1. tetragonal CoPtNi2Si4 (No. 107): PBEsol volume 11.9 Å³/atom
2. hexagonal MgAuAs (No. 194): PET-OMat-S (machine-learned potential) lowest optical phonon at the zone centre (negative if imaginary) -92.80 cm⁻¹
3. monoclinic Mg2CdSn3O6 (No. 8), [100], [010] shear strain component = +4.5%: vdW-DF2 energy relative to the unstrained cell 0.903 meV/atom, shear stress 0.332 GPa
4. tetragonal Zr5WZn2 (No. 139): HSE03+SOC density of states within about 0.2 eV of the Fermi level 0.975 states/eV per atom